formula; space group; system; experiment; functional; remark; result
Ge4 Ni1 Ru1; R-3m; -; -; DFT-PBE; -; density of states within about 0.2 eV of the Fermi level 0.475 states/eV per atom
Sr2GeReO6; P-3m1; -; -; BLYP; not the ground state; "density of states within about 0.2 eV of the Fermi level 0.243 states/eV per atom; spin polarisation near the Fermi level 40.80 %; largest spin moment on one atom 2.080 μB"
manganese(II) metavanadate; C2/m; P = 16 GPa; -; DFT-HSE06; -; net magnetic moment 0.56 μB per atom
C1 K2 S1 V1; P-6m2; -; -; DFT (LDA); -; net magnetic moment 0.28 μB per atom
B3 In1 N4; Pmm2; -; -; rev-vdW-DF2; -; "density 3.700 g/cm³; mean distance to the nearest neighbour 1.527 Å; lattice constant a 2.690 Å; lattice constant b 6.611 Å; lattice constant c 5.129 Å; mean distance from the In site to its 3 nearest neighbours 1.889 Å"
trisilver arsenide; Pmm2; (001) plane strained biaxially by +2%; -; PET-MAD-S 1.6 (machine-learned potential); -; "energy relative to the unstrained cell 4.560 meV/atom; mean in-plane stress, positive in tension 1.819 GPa"
Al1 In1 N6 Sc4; C2; -; -; DFT-PBEsol; doubtful: it includes the strain energy of another functional's geometry; formation energy -1.51 eV per atom
ordered Rb0.5K0.5Au; Fm-3m; P = 2 GPa; -; DFT-PBEsol; -; volume 28.2 Å³ per atom
F4 H4 N1 Sc1; I4/mcm; P = 6 GPa; -; r2SCAN+D3(BJ); doubtful; hole mass (harmonic mean over directions) 1.412 m_e
Cs2 La1 Te6 Y1 Zn2; C2/m; uniaxial strain ε = +1% along [001]; -; DFT-r2SCAN; -; computed smallest direct gap 1.915 eV
zinc-blende beryllium selenide; -; -; smallest direct gap = 5.5 eV (zincblende, direct gap at zone centre); GW (G0W0 from PBE); -; computed smallest direct gap 5.654 eV
ordered BiSbSe1.5Te1.5; Cm; -; -; PBE+D3(BJ); -; "lattice constant a 19.66 Å; lattice constant b 4.206 Å; lattice constant c 7.283 Å; density 7.121 g/cm³; mean distance to the nearest neighbour 2.922 Å; β of the conventional cell 97.14 °"
Ga3AlSb2As2; Pmm2; -; -; DFT-PBEsol; -; volume 25.8 Å³ per atom
F5 Ni1 Zn1; P21/c; -; -; PBE+U; -; volume 12.2 Å³ per atom
O6 Pb1 Sr2 Zr1; Fm-3m; -; -; MS2; doubtful; hole mass (harmonic mean over directions) 1.301 m_e
diopside (CaMgSi2O6); C2/c; -1% biaxial strain in the (001) plane; -; DFT-r2SCAN; -; mean electron effective mass 0.45 electron masses